{"compound": "a-HfO2 with a surface OH coverage of 6.7 per nm²", "system": "(cyclopentadienyl)tris(dimethylamido)hafnium adsorbed on a full inhibitor layer of bis(dimethylamino)dimethylsilane (bound by SiMe2(NMe2)2 + H* → SiC4H12N* + C2H7N; 1.7 per nm²), 1.19 nm² cell", "method": "ωB97M-V//r2SCAN+rVV10", "remark": "not checked against measurements; one patch of a glass that a learned potential made", "molecular adsorption energy (negative if bound) [eV]": -0.93}
{"compound": "cubic indium sesquioxide", "system": "In-site As (As_{In}), S6-symmetric In site, charge +2", "method": "PBEsol", "on-site force constant of As (softest direction) [eV/Å²]": 21.7, "on-site force constant of As (intermediate direction) [eV/Å²]": 26.6, "on-site force constant of As (stiffest direction) [eV/Å²]": 26.6}
{"compound": "HfZrO4", "space_group": "Pc", "system": "Co on Hf's site, net spin 4 μB at charge +1 and 5 μB at charge 0, in a metastable form at charge +1", "method": "r2SCAN", "remark": "the same atoms are lower as another defect; may be a broken-symmetry spin state; a lower electronic state was found; the spin is unsure; from an extrapolated curve; such values missed their lab check", "relaxation energy (charge +1, from the geometry of charge 0) [eV]": 0.67, "Huang Rhys factor (charge +1, from the geometry of charge 0)": 19}
{"compound": "fourth intermediate in the aqueous cleavage of the Si-N bond of Si(NH2)2F-N(SiH3)2 (a cluster model of silicon nitride) by H3PO4", "system": "3 further explicit waters, etchant at 1 mol/L, associative path; at this point: adduct", "method": "B3LYP-D4/C-PCM", "Si-N distance (bond to the leaving group) [Å]": 1.824}
{"compound": "Ti(0001) with 5.1 Cl per nm² on its terrace", "system": "etch step *TiCl2 + *Cl → TiCl3(g) (the Ti is an adatom, and takes Cl from the terrace), 1.19 nm² cell", "method": "r2SCAN+rVV10", "remark": "not checked against measurements; a higher saddle may lie on the way; r2SCAN+rVV10's magnetism here may be an artefact; the open-shell product is less sure", "overall barrier (largest rise from any state to a later one, desorption included) [eV]": 4.91}
{"compound": "gas-phase DI channel e⁻ + NbI2 → 2e⁻ + NbI⁺ + I", "method": "CCSD(T)//ωB97X-D3(BJ)", "remark": "not checked against measurements; includes a large, rough spin-orbit shift", "thermochemical threshold energy at 0 K [eV]": 10.56}
{"compound": "substitutional tin (Sn_Zn) with additional hydrogen near the a-Al2O3/a-InGaZn4O7 heterointerface", "system": "2.3 Å into the amorphous InGaZn4O7 from interface 1", "method": "HISS", "remark": "one site in one model; not checked against measurements", "passivation reaction energy (negative if exothermic) exchanging atoms with H2 molecules (Fermi level at mid-gap of amorphous InGaZn4O7) [eV]": -1.19}
{"compound": "AlClF2 adsorbed on Al/Ir-terminated IrAl(110)", "method": "detailed balance with unit sticking on RPBE//rev-vdW-DF2", "remark": "the same calculation in rev-vdW-DF2 missed its lab check on binding energies", "log10 of the desorption rate constant in s⁻¹ (200 °C)": 2.5, "log10 of the desorption rate constant in s⁻¹ (300 °C)": 5.1, "log10 of the desorption rate constant in s⁻¹ (400 °C)": 6.8}
{"compound": "polar orthorhombic HfO2 (S.G. 29, Pca21), 1.56% O site vacancies, uncompensated", "system": "clamped to the polar phase's (111) plane at 0% biaxial strain, in its own lowest orientation, Hf32O63 cell", "method": "PBEsol", "remark": "not checked against measurements", "calculated band gap (counting any defect levels) [eV]": 1.7}
{"compound": "Ta (tantalum metal)", "space_group": "Im-3m, cubic", "system": "isolated [100] nanowire with a diameter of 1.52 nm, made, 33 atoms per repeat, 300 K, current along the wire", "method": "PBEsol on rescaled r2SCAN geometries", "remark": "not checked against measurements; a slightly lower magnetic state may exist", "ballistic conductance (Fermi level shifted by -0.2 eV) [G₀]": 26.8, "ballistic conductance (Fermi level shifted by -0.1 eV) [G₀]": 24.6, "ballistic conductance (Fermi level shifted by +0.1 eV) [G₀]": 26.2, "ballistic conductance (Fermi level shifted by +0.2 eV) [G₀]": 25.0}
{"compound": "gas-phase reaction PH2(nPr) → PH3 + propene", "method": "ωB97M-V//PBE0-D3(BJ)", "remark": "not checked against measurements", "activation enthalpy at 298 K (one step) [kJ/mol]": 299.0, "Gibbs energy of activation at 298 K and 1 bar (one step) [kJ/mol]": 298, "Gibbs energy of activation at 500 K and 1 bar (one step) [kJ/mol]": 296, "Gibbs energy of activation at 700 K and 1 bar (one step) [kJ/mol]": 295}
{"compound": "an isolated pair of neutral Sc and In atoms", "system": "lowest electronic state found, head-on collision, by centre-of-mass energy", "method": "scalar-relativistic PBE0", "remark": "not checked against measurements", "distance of closest approach (at 1000 eV) [Å]": 0.602, "distance of closest approach (at 3000 eV) [Å]": 0.413}